Calculated properties

Al₂Hf₅N₃ in R3̄m, no. 166, (011̄5) face | r2SCAN meta-GGA | surface formation energy 1.8 J m⁻²
Cu₈Mg₄Ge₄AsTe₁₅ in Cm, no. 8, (210) face | r2SCAN meta-GGA | surface formation energy 0.4 J m⁻²
Ba₂CuScO₄ in P4/mmm, no. 123, (110) face | r2SCAN meta-GGA | surface formation energy 0.9 J m⁻²
Cr3Si-type Zr₃Hg, (111) face | r2SCAN meta-GGA | surface formation energy 1.8 J m⁻²
Nb₆PtCu in Pm3̄, no. 200, (211) face | r2SCAN meta-GGA | surface formation energy 2.4 J m⁻²
BaAlBO₄ in C2, no. 5, (001) face | r2SCAN meta-GGA | surface formation energy 0.9 J m⁻²
Ge₂Te₃ in P3̄1m, no. 162, (0001) face | r2SCAN meta-GGA | surface formation energy 0.1 J m⁻²
La₂Te in R3̄m, no. 166, (0001) face | r2SCAN+rVV10 | surface formation energy 0.7 J m⁻²
ScOsGe in P-62m, (11-21) surface | r2SCAN meta-GGA | surface formation energy 1.9 J m⁻²
paraelectric LiNbO₃, (011̄8) face | r2SCAN+rVV10 (remark: perhaps lowered by a distortion) | surface formation energy 1.1 J m⁻²
MgNb₂Ru₃ in P3̄m1, no. 164, (112̄0) face | r2SCAN meta-GGA | surface formation energy 2.4 J m⁻²
HfBe8Sn7As16 in I-4, (213) surface | r2SCAN meta-GGA | surface formation energy 0.9 J m⁻²
Ga₃AsTe₃ in Cm, no. 8, (201̄) face | r2SCAN+rVV10 | surface formation energy 0.5 J m⁻²
Mn₄Fe₃Al₂ in P1̄, no. 2, (201̄) face | r2SCAN meta-GGA | surface formation energy 1.9 J m⁻²
Ir₃₂In₁₅B₃₂P in C2/m, no. 12, (201̄) face | r2SCAN meta-GGA | surface formation energy 1.6 J m⁻²
HfZr2 in P6/mmm, (20-21) surface | r2SCAN meta-GGA | surface formation energy 1.9 J m⁻²
TaSi in Cmcm, no. 63, (111) face | r2SCAN meta-GGA | surface formation energy 1.2 J m⁻²
LaAgF₄ in P6̄, no. 174, (101̄2) face | r2SCAN meta-GGA | surface formation energy 0.6 J m⁻²
Sc₃AlC₄ in Immm, no. 71, (001) face | DFT (PBEsol) | surface formation energy 1.9 J m⁻²
Heusler Ni₂VAl, (111) face, no spin | DFT (PBEsol) | surface formation energy 2.4 J m⁻²
Ti₂AlSi₃ in Amm2, no. 38, (001) face | r2SCAN+rVV10 | surface formation energy 1.9 J m⁻²
Si₂Se in Cmcm, no. 63, (010) face | r2SCAN+rVV10 | surface formation energy 0.1 J m⁻²
Mn10Sn3Si3 in P-62m, (10-11) surface | r2SCAN meta-GGA | surface formation energy 1.1 J m⁻²
cubic antiperovskite Ca₃SbN, (210) face | r2SCAN meta-GGA | surface formation energy 1.1 J m⁻²